1. NbW3S7Se in Cm, -1% axial strain in the [100] direction: vdW-DF2 density of states within about 0.4 eV of the Fermi level 0.235 states/eV per atom
2. FeCoPtNi in Pmmm, +1.5% isotropic strain within the (001) plane: WC density of states within about 0.2 eV of the Fermi level 0.756 states/eV per atom, mean Fermi velocity 3.318 10⁵ m/s, spin polarisation near the Fermi level -55.23 %, largest spin moment on one atom 2.953 μB
3. CoNiSi4 in C2/m, -4.5% isotropic strain within the (010) plane: GFN1-xTB (tight binding) energy relative to the unstrained cell 36.26 meV/atom, mean in-plane stress, positive in tension -9.653 GPa
4. NbN in Fm-3m: PBEsol (remark: without LO-TO splitting) highest zone-center phonon frequency 404 cm⁻¹
5. anatase titanium dioxide: HSE06 computed smallest direct gap 3.973 eV [experiment: smallest direct gap 3.5 eV (anatase)]
6. SiNbO4 in R-3m: MACE-MPA-0 (machine-learned potential) (remark: without LO-TO splitting) highest zone-center phonon frequency 609 cm⁻¹
7. Co4Ni3Cu in Pmmm, at 6 GPa: LDA volume 10 Å³ per atom
8. AlB3N4 in Imm2, at 1 GPa: r2SCAN+D3(BJ) lattice constant a 2.625 Å, lattice constant b 13.07 Å, lattice constant c 4.681 Å, density 2.388 g/cm³, mean distance to the nearest neighbour 1.492 Å, shortest distance from Al to its first shell of neighbours 1.649 Å
9. GeBi2Sb2Te7 in P-3m1: GLLB-SC computed smallest direct gap 0.605 eV
10. HfWN2 in P-6m2, +2.4% biaxial strain in the (0001) plane: PBE density of states within about 0.2 eV of the Fermi level 0.392 states/eV per atom, mean Fermi velocity 2.985 10⁵ m/s, energy relative to the unstrained cell 20.36 meV/atom, mean in-plane stress, positive in tension 11.73 GPa
11. InGa3Al2As6 in P3m1: WC (remark: doubtful: the gap is so narrow that the bands may be inverted) hole mass (harmonic mean over directions) 0.103 m_e
12. Ba2LiInO4 in P4/mmm: PBEsol volume 18 Å³ per atom